formula & symmetry & system & method & result \\
\hline
Sn$_3$Ge$_2$Si$_7$ & No. 156 & - & r2SCAN & cell length a 4.077 Å; c lattice constant 20.00 Å \\
CsAuCdSe2 & C2/m & neutral Cs vacancy, 30-atom cell & PBEsol & theoretical max. energy gap near E$_F$ 1.783 eV; theoretical HOMO-LUMO gap 0.000 eV \\
Li2SnO3 & Cmc21 & - & MACE-MPA-0+D3(BJ) (machine-learned potential) & formation energy from the elements -1.99 eV/atom \\
(001) YIrGa surface & No. 62 & 15.4 Å film & HSE03 & density of states within about 0.2 eV of the Fermi energy 0.568 states/eV per atom \\